{"compound": "clean Cu(111) compared with amorphous SiO2 with an OH density of 4.1 nm⁻²", "system": "initial uptake of tetraisopropoxohafnium after the inhibitor bis(dimethylamino)dimethylsilane (100 Pa; a full layer wherever it stays), p_precursor = 10 Pa", "method": "transition-state theory on optB88-vdW//r2SCAN+rVV10 (no better than guessing on published processes)", "remark": "r2SCAN+rVV10 missed its lab check on sticking probabilities; first steps on ideal surfaces, not a film's selectivity; one patch of a glass that a learned potential made; the slab has a lower form; this approach missed its lab check on selectivity; uptake on Cu(111) may be too high; uptake on SiO2 may be too high", "log10 of the uptake rate on Cu(111) over that on SiO2 (150 °C)": 2.8}